formula & space group & functional & mixing enthalpy with respect to P$\bar{4}$m2 AgGaTe$_{2}$ and P$\bar{4}$m2 AgGaSe$_{2}$ [meV/atom] \\
\hline
ordered AgGaTe$_{0.5}$Se$_{1.5}$ & Fmm2 & r2SCAN & 8.524 \\